Calculated properties

1. single gas-phase pair of neutral O and Lu atoms, head-on approach along the lowest potential curve found, at the stated c.m. energy: scalar-relativistic MP2 (remark: not checked against measurements) r_min at 1000 eV 0.4707 angstrom, r_min at 3000 eV 0.3205 angstrom
2. single gas-phase pair of neutral Ti and Zr atoms, head-on approach along the lowest potential curve found, at the stated c.m. energy: scalar-relativistic LDA (remark: not checked against measurements) r_min at 1000 eV 0.571 angstrom, r_min at 3000 eV 0.3932 angstrom
3. single gas-phase pair of neutral Pd and Cs atoms, head-on approach along the lowest potential curve found, at the stated c.m. energy: scalar-relativistic PBE0 (remark: not checked against measurements) r_min at 1 eV 1.993 angstrom, r_min at 3 eV 1.887 angstrom, r_min at 10 eV 1.701 angstrom, r_min at 30 eV 1.483 angstrom, r_min at 100 eV 1.221 angstrom, r_min at 300 eV 0.984 angstrom
4. single gas-phase pair of neutral Na and Sc atoms, head-on approach along the lowest potential curve found, at the stated c.m. energy: scalar-relativistic ωB97M-V (remark: not checked against measurements) r_min at 1 eV 2.245 angstrom, r_min at 3 eV 1.848 angstrom, r_min at 10 eV 1.482 angstrom, r_min at 30 eV 1.187 angstrom, r_min at 100 eV 0.861 angstrom, r_min at 300 eV 0.609 angstrom
5. an isolated pair of neutral He and Te atoms, lowest electronic state found, head-on collision, by centre-of-mass energy: scalar-relativistic r²SCAN (remark: not checked against measurements) r_min at 1000 eV 0.2873 angstrom, r_min at 3000 eV 0.1642 angstrom
6. single gas-phase pair of neutral Hf and Au atoms, head-on approach along the lowest potential curve found, at the stated c.m. energy: scalar-relativistic MP2 (remark: not checked against measurements) r_min at 300 eV 0.997 angstrom
7. single gas-phase pair of neutral V and Co atoms, head-on approach along the lowest potential curve found, at the stated c.m. energy: scalar-relativistic PBE0 (remark: not checked against measurements) r_min at 1000 eV 0.510 angstrom, r_min at 3000 eV 0.3495 angstrom
8. an isolated pair of neutral F and Al atoms, lowest electronic state found, head-on collision, by centre-of-mass energy: scalar-relativistic ωB97M-V (remark: not checked against measurements) r_min at 1 eV 1.193 angstrom, r_min at 3 eV 1.160 angstrom, r_min at 10 eV 1.078 angstrom, r_min at 30 eV 0.947 angstrom, r_min at 100 eV 0.745 angstrom, r_min at 300 eV 0.505 angstrom
9. single gas-phase pair of neutral Al and Pt atoms, head-on approach along the lowest potential curve found, at the stated c.m. energy: scalar-relativistic MP2 (remark: not checked against measurements) r_min at 300 eV 0.797 angstrom
10. an isolated pair of neutral Ni and Cs atoms, lowest electronic state found, head-on collision, by centre-of-mass energy: scalar-relativistic PBE0 (remark: not checked against measurements) r_min at 1000 eV 0.634 angstrom, r_min at 3000 eV 0.455 angstrom
11. single gas-phase pair of neutral Sc and Sn atoms, head-on approach along the lowest potential curve found, at the stated c.m. energy: scalar-relativistic r²SCAN (remark: not checked against measurements) r_min at 1 eV 2.029 angstrom, r_min at 3 eV 1.901 angstrom, r_min at 10 eV 1.679 angstrom, r_min at 30 eV 1.425 angstrom, r_min at 100 eV 1.120 angstrom, r_min at 300 eV 0.845 angstrom
12. single gas-phase pair of neutral Al and In atoms, head-on approach along the lowest potential curve found, at the stated c.m. energy: scalar-relativistic CCSD(T) (remark: not checked against measurements) r_min at 1000 eV 0.532 angstrom, r_min at 3000 eV 0.3601 angstrom
13. single gas-phase pair of neutral V and Tc atoms, head-on approach along the lowest potential curve found, at the stated c.m. energy: scalar-relativistic MP2 (remark: not checked against measurements) r_min at 100 eV 0.983 angstrom, r_min at 300 eV 0.793 angstrom, r_min at 1000 eV 0.588 angstrom, r_min at 3000 eV 0.4061 angstrom
14. single gas-phase pair of neutral Rb and Os atoms, head-on approach along the lowest potential curve found, at the stated c.m. energy: scalar-relativistic MP2 (remark: not checked against measurements; lacks spin-orbit coupling, which matters here) r_min at 10 eV 1.674 angstrom, r_min at 30 eV 1.449 angstrom, r_min at 100 eV 1.180 angstrom
15. single gas-phase pair of neutral Al and Co atoms, head-on approach along the lowest potential curve found, at the stated c.m. energy: scalar-relativistic MP2 (remark: not checked against measurements; far from CCSD(T), as second order isn't enough) r_min at 1 eV 1.486 angstrom, r_min at 3 eV 1.423 angstrom, r_min at 10 eV 1.278 angstrom
16. single gas-phase pair of neutral Li and Ge atoms, head-on approach along the lowest potential curve found, at the stated c.m. energy: scalar-relativistic PBE0 (remark: not checked against measurements) r_min at 1000 eV 0.2718 angstrom, r_min at 3000 eV 0.1616 angstrom
17. single gas-phase pair of neutral P and S atoms, head-on approach along the lowest potential curve found, at the stated c.m. energy: scalar-relativistic CCSD(T) (remark: not checked against measurements) r_min at 1000 eV 0.4234 angstrom, r_min at 3000 eV 0.2573 angstrom
18. single gas-phase pair of neutral Cl and W atoms, head-on approach along the lowest potential curve found, at the stated c.m. energy: scalar-relativistic r²SCAN (remark: not checked against measurements; lacks spin-orbit coupling, which matters here) r_min at 1 eV 1.729 angstrom, r_min at 3 eV 1.667 angstrom, r_min at 10 eV 1.525 angstrom, r_min at 30 eV 1.323 angstrom, r_min at 100 eV 1.061 angstrom
19. single gas-phase pair of neutral Sc and Os atoms, head-on approach along the lowest potential curve found, at the stated c.m. energy: scalar-relativistic Hartree-Fock (remark: not checked against measurements; lacks spin-orbit coupling, which matters here) r_min at 3 eV 1.837 angstrom, r_min at 10 eV 1.538 angstrom, r_min at 30 eV 1.310 angstrom, r_min at 100 eV 1.065 angstrom
20. single gas-phase pair of neutral Cs and Ir atoms, head-on approach along the lowest potential curve found, at the stated c.m. energy: scalar-relativistic CCSD(T) (remark: not checked against measurements) r_min at 300 eV 1.028 angstrom
21. single gas-phase pair of neutral Ru and Tl atoms, head-on approach along the lowest potential curve found, at the stated c.m. energy: scalar-relativistic Hartree-Fock (remark: not checked against measurements) r_min at 300 eV 0.994 angstrom, r_min at 1000 eV 0.748 angstrom, r_min at 3000 eV 0.548 angstrom
22. single gas-phase pair of neutral Mg and Sn atoms, head-on approach along the lowest potential curve found, at the stated c.m. energy: scalar-relativistic MP2 (remark: not checked against measurements) r_min at 3000 eV 0.3524 angstrom
23. single gas-phase pair of neutral Ne and Lu atoms, head-on approach along the lowest potential curve found, at the stated c.m. energy: scalar-relativistic CCSD(T) (remark: not checked against measurements; less sure, as one determinant describes the pair poorly) r_min at 100 eV 0.934 angstrom
24. single gas-phase pair of neutral Y and Ir atoms, head-on approach along the lowest potential curve found, at the stated c.m. energy: scalar-relativistic MP2 (remark: not checked against measurements; lacks spin-orbit coupling, which matters here; far from CCSD(T), as second order isn't enough) r_min at 1 eV 1.650 angstrom, r_min at 3 eV 1.616 angstrom, r_min at 10 eV 1.525 angstrom
25. an isolated pair of neutral He and B atoms, lowest electronic state found, head-on collision, by centre-of-mass energy: scalar-relativistic Hartree-Fock (remark: not checked against measurements) r_min at 1000 eV 0.0921 angstrom
26. single gas-phase pair of neutral Cr and Fe atoms, head-on approach along the lowest potential curve found, at the stated c.m. energy: scalar-relativistic LDA (remark: not checked against measurements) r_min at 1000 eV 0.509 angstrom, r_min at 3000 eV 0.3494 angstrom
27. single gas-phase pair of neutral C and Si atoms, head-on approach along the lowest potential curve found, at the stated c.m. energy: scalar-relativistic r²SCAN (remark: not checked against measurements) r_min at 1000 eV 0.2885 angstrom, r_min at 3000 eV 0.1603 angstrom
28. single gas-phase pair of neutral Nb and Lu atoms, head-on approach along the lowest potential curve found, at the stated c.m. energy: scalar-relativistic r²SCAN (remark: not checked against measurements) r_min at 1000 eV 0.696 angstrom, r_min at 3000 eV 0.515 angstrom
29. an isolated pair of neutral K and Rb atoms, lowest electronic state found, head-on collision, by centre-of-mass energy: scalar-relativistic LDA (remark: not checked against measurements) r_min at 1 eV 2.427 angstrom, r_min at 3 eV 2.127 angstrom, r_min at 10 eV 1.776 angstrom, r_min at 30 eV 1.446 angstrom, r_min at 100 eV 1.089 angstrom, r_min at 300 eV 0.807 angstrom
30. single gas-phase pair of neutral Ti and Cu atoms, head-on approach along the lowest potential curve found, at the stated c.m. energy: scalar-relativistic CCSD(T) (remark: not checked against measurements; less sure, as one determinant describes the pair poorly) r_min at 1 eV 1.814 angstrom, r_min at 3 eV 1.664 angstrom, r_min at 10 eV 1.419 angstrom, r_min at 30 eV 1.187 angstrom
31. single gas-phase pair of neutral Co and Xe atoms, head-on approach along the lowest potential curve found, at the stated c.m. energy: scalar-relativistic CCSD(T) (remark: not checked against measurements) r_min at 10 eV 1.651 angstrom, r_min at 30 eV 1.389 angstrom
32. single gas-phase pair of neutral Zr and Ba atoms, head-on approach along the lowest potential curve found, at the stated c.m. energy: scalar-relativistic r²SCAN (remark: not checked against measurements; r2SCAN's free Zr atom has a configuration that isn't the lowest in CCSD(T)) r_min at 1 eV 2.188 angstrom, r_min at 3 eV 2.048 angstrom, r_min at 10 eV 1.818 angstrom, r_min at 30 eV 1.564 angstrom, r_min at 100 eV 1.260 angstrom